Computed values

Q: What does r2SCAN give for titanium-site palladium in antiferrodistortive strontium titanate (net spin 0 μB at charge 0 and 1 μB at charge -1) (remark: depends on the cell's size; may include a distortion of the host itself; such energies were too low in their lab check)?
A: The vertical photoionization energy for electron emission from charge state -1 is 1.55 eV and the Eem for hole capture at q = -1 (vertical, if radiative) is 0.76 eV.

Task: estimate the r2SCAN+rVV10 result for the reaction O-ZrCl3* + H2O → O-ZrCl2(OH)* + HCl (co-reactant's ligand exchange; following O-H* + ZrCl4 → O-ZrCl3* + HCl; the grafted Zr is bonded to one O and one OH of the surface) on a-HfO2 at a surface coverage of 6.7 OH/nm² (1.19 nm² cell) (remark: not checked against measurements; one patch of a glass that a learned potential made).
Answer: E(separated products) − E(separated reactants) 0.41 eV, reaction energy ΔE at the best site sampled, with reactants and products at infinite separation 0.00 eV, ΔE_rxn from separated reactants to products still adsorbed on the surface -0.04 eV and gaseous product desorption energy 0.45 eV

Task: estimate the r2SCAN with half a core hole result for an O atom (of a hydroxyl; neighbours Ga at 1.81 Å (which has 4 O), Zn at 1.98 Å (4 O); H at 0.966 Å; 0.97 Å from the defect) at interstitial H (charge +1; as a hydroxyl; nearest metals Ga at 2.4 Å, Zn at 2.6 Å, Ga at 3.2 Å, In at 3.2 Å and Ga at 3.4 Å) in low-density amorphous structure of InGaZnO4 at 4.75 grams per cubic centimetre (1 eV broadening, energy scale calibrated to ZnO's measured peak) (remark: not checked against measurements; a learned potential made the glass; includes a lasting rearrangement of the glass).
Answer: oxygen K-edge photoabsorption cross section at peak 1 of 2 1.59 Mb and peak absorption cross section at the oxygen K edge (2nd peak out of 2) 0.45 Mb

Task: estimate the r2SCAN+rVV10 result for the band of the bend of OH bonded to Si (mixed with the Si-O stretch of OH bonded to Si; motion of the slab's own bonds; one mode per cell) at the reacting site before the step O-H* + InMe3 → O-InMe2* + CH4 on hydroxylated α-cristobalite SiO2(101) (single silanols, 4.9 OH/nm²) (1.6 nm² cell) (remark: not checked against measurements).
Answer: infrared intensity per cell for polarization perpendicular to the surface 2.2 km/mol

Q: What does PBEsol ΔSCF on r2SCAN geometries give for an N atom (bonded to 5 Ti at 1.98 to 2.12 Å; 2.2 Å from the defect's centre; 1.0 Å into the electrode from the electrode's outer plane that the polarization points towards) at a Ti vacancy (2.3 Å into the electrode from the electrode's outer plane that the polarization points towards) in a stack of orthorhombic Hf0.5Zr0.5O2 between TiN(111) electrodes with 5.6 more O per nm² (remark: atoms' shifts narrowly missed their lab check; one small model of the interface; the oxide has a head-to-head domain wall)?
A: The N 1s binding energy shift with respect to the same atom without the defect is -0.62 eV, the N 1s initial-state shift referenced to the same atom without the defect is -0.56 eV and the core-hole screening contribution to the N 1s shift with respect to the same atom in the absence of the defect is -0.06 eV.

Q: What does ωB97M-V/SMD//B3LYP-D4 give for the aqueous cleavage of the Si-N bond of SiF3-N(SiH3)2 (a cluster model of silicon nitride) by H3PO4 (1 further explicit water, etchant at 1 mol/L, associative path) (remark: this method missed its lab check; the change with temperature is unreliable; ωB97M-V's Si-N barriers are far below those from measured etch rates)?
A: The effective activation Gibbs energy at 80 °C (maximum rise above the lowest preceding minimum, reactants included) is 54.3 kJ/mol, the log10(k_Eyring/s⁻¹) per bond at 80 °C with 1 mol/L etchant is 4.8, the effective activation Gibbs energy at 160 °C (maximum rise above the lowest preceding minimum, reactants included) is 71.2 kJ/mol and the log10(k_Eyring/s⁻¹) per bond at 160 °C with 1 mol/L etchant is 4.4.

Task: estimate the r2SCAN-D4/SMD//B3LYP-D4 result for Si-Si bond cleavage in SiF3-SiH3 (a cluster model of silicon) by NH2O⁻ in aqueous solution (3 further explicit waters, etchant at 1 mol/L, associative path) (remark: this method missed its lab check; no saddle was found, so a constrained structure stands in for it).
Answer: Gibbs energy of activation Δ‡G for TS1 measured from the isolated reactants (formation of the Si-N bond, 25 °C) 38.7 kJ/mol

Q: What does r2SCAN give for gallium-site aluminum neighboring gallium-site boron in alpha-gallium nitride (charge +1, Cs symmetry, atom: the defect's Al, with 4 N as neighbours) (remark: further local modes may be missing)?
A: The largest principal self-force constant with all other atoms frozen is 23.4 eV/Å², the on-site force constant along the intermediate principal axis (all other atoms fixed) is 23.1 eV/Å² and the minimum principal value of the onsite force-constant tensor Φii (all other atoms clamped) is 18.5 eV/Å².

Task: estimate the DD-r2SCAN result for Re on Ga's site in zinc-blende GaP (F-43m) (net spin 0 μB at charge 0 and 1 μB at charge -1).
Answer: (-/0) charge transition level above the VBM 1.82 eV and (-/0) charge transition level below the CBM 0.53 eV

Task: estimate the DD-r2SCAN result for Sb on Ge's site next to a vacancy of O in rutile GeO2 (P42/mnm) (in its lowest form at each charge) (remark: the pair may not be bound; not checked against measurements).
Answer: (+/3+) charge transition level above the VBM 1.81 eV, dε(+3/+1)/dP, referenced to the VBM -11 meV/GPa and pressure coefficient of EC − ε(+3/+1) 63 meV/GPa

Q: What does harmonic transition-state theory on RPBE//rev-vdW-DF2 give for the reaction Si2H6* → 2 SiH3* on Si-terminated MnP-type RhSi(011) (axes b < a < c) precovered with 12.6 Si per nm² (1.58 nm² cell) (remark: the search may have missed a lower arrangement of the layer)?
A: The lg(k_rev/s⁻¹) at 300 °C, site-normalised, unit coverages is -5.3 and the log10 γ at 300 °C, γ = reaction probability per gas-surface collision is -13.8.

Q: What does PBEsol ΔSCF on HSE06 geometries give for a Ge atom (bonded to 1 Si at 2.41 Å and 2 Ge at 2.46 to 2.53 Å; 2.0 Å from the defect's centre; 2.0 Å into the Si0.5Ge0.5 from the interface) at a Si vacancy (charge -1; spin moment 1 μB; 0.7 Å into the Si0.5Ge0.5 from the interface) in a stack of pseudomorphic Si0.5Ge0.5 on Si(001) (remark: atoms' shifts narrowly missed their lab check; one small model of the interface)?
A: The Ge 2p initial-state shift referenced to the same atom without the defect is -0.51 eV and the core-hole screening contribution to the Ge 2p shift with respect to the same atom in the absence of the defect is -0.20 eV.